DFT results

According to PBE, the Na₂SeO(110) surface [P4/mmm, No. 123] (thickness t = 4.1 Å) has an electron work function of 3.99 eV.